Calculated properties

Compound; Case; Functional; Remark; Result
a-InGaZnO4 (cooling rate 3 K/ps); "O atom (bonded to 3 Ga; 2.66 Å from the defect) at interstitial H (charge +1; as a hydroxyl; nearest metals Ga at 2.3 Å, Ga at 2.6 Å, In at 2.8 Å, In at 3.1 Å and In at 3.1 Å)"; LAK on r2SCAN geometries; "such values missed their lab check; a learned potential made the glass"; ¹⁷O quadrupolar coupling constant C_Q 5.13 MHz
amorphous In-Ga-Zn oxide (In:Ga:Zn = 1:3:6); "O atom (bonded to 1 Ga and 3 Zn; 3.35 Å from the defect) at an O vacancy (charge +2; the missing O was bonded to 1 Ga and 3 Zn; nearest metals Zn at 1.9 Å, Zn at 2.4 Å, Ga at 2.8 Å, Zn at 3.0 Å and Zn at 3.1 Å)"; HSE06 on r2SCAN geometries; "such values missed their lab check; a learned potential made the glass"; ¹⁷O quadrupolar coupling constant C_Q 4.04 MHz
amorphous-phase In2O3; O atom (bonded to 3 In at 2.08 to 2.12 Å), defect-free, quenched sample 4; HSE06 on r2SCAN geometries; "such values missed their lab check; a learned potential made the glass"; ¹⁷O quadrupolar coupling constant C_Q 2.61 MHz
In-Ga-Zn oxide (amorphous, 2:1:1 metal atomic ratio); "O atom (bonded to 1 In, 2 Ga and 1 Zn; 3.17 Å from the defect) at interstitial H (charge +1; as a hydroxyl; nearest metals Ga at 2.3 Å, Zn at 2.5 Å, In at 2.7 Å, Ga at 2.7 Å and Zn at 2.8 Å)"; DFT-r2SCAN; "such values missed their lab check; a learned potential made the glass"; "¹⁷O quadrupolar coupling constant C_Q 2.84 MHz; quadrupolar asymmetry parameter η_Q 0.61"